At the PET-OMAD-S (machine-learned potential) level, wurtzite InAs [P63mc] shows a bulk modulus B0 of 52 GPa. Measurements on InAs (zincblende, F-43m) find a bulk modulus of 57.9 GPa.

At the r2SCAN level, tetragonal HfZrCAs [P4/mmm] shows a bulk modulus B0 of 167 GPa.

According to PET-OMAD-S (machine-learned potential), cubic Mg4TlAg3 [Im-3m] has a bulk modulus B0 of 59 GPa.

At the PET-OMAD-S (machine-learned potential) level, B2 RuGa [Pm-3m] shows a bulk modulus B0 of 206 GPa.

According to PET-OMAD-S (machine-learned potential), trigonal Al3AsSb2 [P3m1] has a bulk modulus B0 of 54 GPa.

According to PBEsol, cubic LiAg2Ge [Fm-3m] has a bulk modulus B0 of 81 GPa.

According to r2SCAN, tetragonal HfZrCSi [P4/mmm] has a bulk modulus B0 of 157 GPa.

According to PET-OMat-S (machine-learned potential), rhombohedral ordered Sc0.5In0.5N [R3m] has a bulk modulus B0 of 127 GPa.